| Formula | Case | Theory | Remark | Specific resistance of one spin channel alone (spin up) [fΩ m²] | Specific resistance of one spin channel alone (spin down) [fΩ m²] |
|---|---|---|---|---|---|
| manganese at a Σ3 (110) twist grain boundary in body-centered cubic molybdenum | taking the place of molybdenum atoms, 2.37 solute atoms per square nanometre | PBEsol + Landauer transport | the same calculation in r2SCAN missed its lab check on pure metals' clean boundaries; the functionals differ widely on the added resistance; what a magnetic solute adds depends strongly on the functional; the functionals differ on the solute's moment; may not be converged | 1.66 | 1.65 |
| Mn_Ru at the Σ5(210)[001] STGB in RuAl (CsCl structure) | solute concentration per unit boundary area: 2.51 nm⁻² | PBEsol + Landauer transport | the same calculation in r2SCAN missed its lab check on pure metals' clean boundaries; what a magnetic solute adds depends strongly on the functional; may not be converged | 3.93 | 4.19 |